Crystal	Case	Theory	Remark	Result
amorphous InGaZnO4 of low density (5.53 g/cm³)	Zn atom (bonded to 4 O; 2.96 Å from the defect) at interstitial H (charge +1; as a hydroxyl; nearest metals Zn at 2.5 Å, Ga at 2.7 Å, In at 2.8 Å, Zn at 2.9 Å and Zn at 3.0 Å)	LAK on r²SCAN geometries	such values missed their lab check; a learned potential made the glass	⁶⁷Zn quadrupole coupling constant (C_Q) -24.5 MHz
amorphous mixed oxide of indium, gallium and zinc in the atomic proportions 1:1:2	Zn atom (bonded to 5 O; 3.58 Å from the defect) at an O vacancy (charge 0; the missing O was bonded to 2 In and 2 Zn; nearest metals Zn at 1.7 Å, In at 1.7 Å, In at 2.3 Å, Zn at 3.0 Å and Ga at 3.5 Å)	r²SCAN	such values missed their lab check; a learned potential made the glass; the structure isn't a minimum in HSE06	⁶⁷Zn quadrupole coupling constant (C_Q) -28.1 MHz; quadrupole asymmetry parameter η 0.55